DFT results

crystal  system  theory  remark  result
compressively strained SiO2/Si(001) (1.5% biaxial)  Si dangling bond (backed by three Si, a centre of the Pb family) (charge -1; 0.7 Å into the Si from the interface; nearest its centre are Si at 0.0 Å, Si at 2.3 Å and Si at 2.3 Å) in a stack  PBEsol on HSE06 geometries  atoms' shifts narrowly missed their lab check; one small model of the interface  change in initial-state Si 2p binding energy caused by the defect at one atom 0.0 Å from its centre -1.04 eV; initial-state Si 2p core-electron binding energy shift (ΔCEBE) induced by the defect on one atom lying 2.3 Å from its centre, the lower in value of 2 classes at that radius -0.60 eV; initial-state Si 2p core-level shift (CLS) in binding energy due to the defect for a single atom at 2.3 Å from its centre (higher in value of 2 inequivalent sites there) -0.48 eV; change in initial-state Si 2p binding energy caused by the defect at one atom 2.4 Å from its centre -0.46 eV; change in initial-state O 1s binding energy caused by the defect at one atom 3.1 Å from its centre -0.54 eV; change in initial-state O 1s binding energy caused by the defect at one atom 3.4 Å from its centre -0.33 eV
HfO2/SiO2 on Si(001) (model 2)  Si dangling bond (backed by three Si) (charge +1; 1.1 Å into the Si from the Si/SiO2 interface at the channel's upper face; nearest its centre are Si at 0.0 Å, Si at 2.3 Å and Si at 2.3 Å) in a stack  PBEsol on HSE06 geometries  atoms' shifts narrowly missed their lab check; one small model of the interface  change in initial-state Si 2p binding energy caused by the defect at one atom 4.2 Å from its centre 0.26 eV; defect-induced Si 2p XPS binding energy shift in the initial-state approximation, averaged over 2 atoms located 4.3 Å from the center of the defect 0.17 eV; change in initial-state O 1s binding energy caused by the defect at one atom 4.3 Å from its centre 0.17 eV